r²SCAN+rVV10//rev-vdW-DF2 run on solid Ti(hmds)2Cl2, crystalline molecular solid of P212121 symmetry, 4 formula units per primitive unit cell (remark: the same calculation in rev-vdW-DF2 missed its lab check on differences between like compounds) finished: magnitude of the static lattice energy (vibrations neglected) = 119.4 kJ mol⁻¹, ΔH_sub(298 K) estimated as ΔE_static − 2RT = 114.5 kJ mol⁻¹
r²SCAN+rVV10//rev-vdW-DF2 run on solid Rh(C6H10)(C5H5) (C6H10 has SMILES C=CCCC=C), molecular crystal, space group Pc, 2 formula units per primitive cell, hypothetical packing copied from the Co analogue, an ordered model of a disordered crystal (remark: the same calculation in rev-vdW-DF2 missed its lab check on differences between like compounds) finished: magnitude of the static lattice energy (vibrations neglected) = 93.9 kJ mol⁻¹, ΔH_sub(298 K) estimated as ΔE_static − 2RT = 89.0 kJ mol⁻¹